Computed values

* TaC in Fm-3m, No. 225, free-standing 0.43 nm diameter [111] nanowire, 10 atoms per repeat, as Ta5C5, 300 K, current along the wire: RPBE on rescaled r2SCAN geometries (remark: not checked against measurements; partly reconstructed from the ideal cut; very sensitive to the Fermi level; run without spin, though it may be magnetic) conductance in the ballistic limit 1.07 G₀, ballistic electrical conductance divided by cross-section area 0.565 ×10¹⁵ S/m², ballistic conductance per area normalized to the bulk value 0.504, σ/σ_bulk (same constant τ) 0.378
* PdSi in Pnma, free-standing 0.47 nm diameter [010] nanowire, 4 atoms per repeat, as Pd2Si2, 300 K, current along the wire: DFT (r2SCAN) (remark: not checked against measurements; gapped, so only thermal carriers conduct and the value is very unsure) conductance in the ballistic limit 0.281 G₀, ballistic electrical conductance divided by cross-section area 0.127 ×10¹⁵ S/m², ballistic conductance per area normalized to the bulk value 0.259, σ/σ_bulk (same constant τ) 0.177